{"formula": "Rb2LiTlI4", "sg": "P2/m, #10", "xc": "r²SCAN+rVV10+SOC", "mean electron effective mass [electron masses]": 0.58}
{"formula": "ZnHfN2", "sg": "I4_1/amd, #141", "xc": "DFT (LDA)", "mean electron effective mass [electron masses]": 0.36}
{"formula": "Ba2RuH6", "sg": "Fm-3m, #225", "xc": "DFT (LDA)", "mean electron effective mass [electron masses]": 1.12}
{"formula": "RbLi2TeF", "sg": "P4/mmm, #123", "xc": "DFT-r2SCAN", "mean electron effective mass [electron masses]": 0.35}
{"formula": "CsMgSb", "sg": "P4/nmm", "xc": "mBEEF", "mean electron effective mass [electron masses]": 0.30}
{"formula": "CsMgBeCl5", "sg": "P1", "xc": "DFT-r2SCAN", "mean electron effective mass [electron masses]": 0.44}
{"formula": "SnBi4Se7", "sg": "P-3m1, #164", "xc": "LDA (VWN)", "remark": "doubtful: the gap is so narrow that the bands may be inverted", "mean electron effective mass [electron masses]": 0.13}
{"formula": "Ca2GeTe2F2", "sg": "P-4m2, #115", "xc": "SCAN+rVV10", "mean electron effective mass [electron masses]": 1.63}
{"formula": "Li2Al2S3Se", "sg": "C2, #5", "xc": "DFT-r2SCAN", "mean electron effective mass [electron masses]": 0.42}
{"formula": "KPbIrH6", "sg": "P3m1, #156", "xc": "DFT-PBEsol", "mean electron effective mass [electron masses]": 0.69}
{"formula": "AgCuAlGaTe4", "sg": "I-4, #82", "xc": "SCAN", "remark": "doubtful", "mean electron effective mass [electron masses]": 0.06}
{"formula": "Rb2CaPbO4", "sg": "P2/m, #10", "xc": "optB88-vdW", "mean electron effective mass [electron masses]": 0.32}
{"formula": "perovskite KZnF3", "xc": "DFT-PBEsol", "mean electron effective mass [electron masses]": 0.44}
{"formula": "MgZnGeO4", "sg": "Cmc2_1, #36", "xc": "DFT-PBEsol", "mean electron effective mass [electron masses]": 0.26}
{"formula": "TiSe2Br2", "sg": "C2/m, #12", "xc": "rVV10", "mean electron effective mass [electron masses]": 1.09}
{"formula": "K2ScInO4", "sg": "P2/m, #10", "xc": "DFT-PBEsol", "mean electron effective mass [electron masses]": 0.36}
{"formula": "Ba2CaB2Se4S2", "sg": "P-1", "xc": "HISS", "mean electron effective mass [electron masses]": 0.82}
{"formula": "Ge5C3", "sg": "I-42m, #121", "xc": "DFT-PBEsol", "remark": "doubtful: the gap is so narrow that the bands may be inverted", "mean electron effective mass [electron masses]": 0.12}
{"formula": "B3P2N", "sg": "P3m1, #156", "xc": "MVS", "mean electron effective mass [electron masses]": 0.49}
{"formula": "Mg3SSe2", "sg": "P3m1, #156", "xc": "DFT-PBEsol", "mean electron effective mass [electron masses]": 0.21}
{"formula": "Ga5AlP3As3", "sg": "P3m1, #156", "xc": "DFT-PBEsol", "mean electron effective mass [electron masses]": 0.09}
{"formula": "Pb6STe5", "sg": "C2/m, #12", "xc": "optB88-vdW", "remark": "doubtful", "mean electron effective mass [electron masses]": 0.14}
{"formula": "In3AlSb2As2", "sg": "Pmm2", "xc": "MN15-L", "mean electron effective mass [electron masses]": 0.04}
{"formula": "LuInB2O6", "sg": "R-3, #148", "xc": "DFT-PBEsol", "mean electron effective mass [electron masses]": 0.55}